Compound, Symmetry, System, Theory, Result
NbTaN, "P31m, no. 157", -, DFT-PBEsol, compression modulus 290 GPa
Al2Ag2La, "I4/mmm, no. 139", +1% strain applied along the [110] axis, DFT (r2SCAN), cell volume per atom 21.6 Å3/atom
Lu3HfPd4, Cm, +0.8% uniaxial strain along [001], r2SCAN+SOC, theoretical energy band gap 0.00 eV
Ga2SiTe, "I-42d, no. 122", -, TPSSh, theoretical energy band gap 1.38 eV
Na2PdS2, Cmc21, -, DFT-PBEsol, "lowest Γ-point phonon frequency excluding acoustic modes (imaginary reported as negative) 32.56 cm⁻¹; relative permittivity ε_r (electronic contribution, averaged over directions) 6.921; directionally averaged long-wavelength refractive index 2.631"
full-Heusler MnRh2Sb, Fm-3m, -, TM, DOS near E_F (about ±0.2 eV) 0.920 states/eV per atom; mean Fermi velocity ⟨v_F⟩ 3.179 10⁵ m/s; spin polarization around the Fermi energy -42.92 %; largest single-site spin moment (m_max) 3.828 μB
Au2In, Cmcm, -, hybrid DFT (HSE06), cell volume per atom 19.6 Å3/atom
YLa3TeSe3At4, "Cm, no. 8", -, HSE06+D3(BJ), hole effective mass (harmonic mean over directions) 0.476 m₀; mixing enthalpy with respect to Cm La4TeSe3At4 and Cm Y4TeSe3At4 12.02 meV atom⁻¹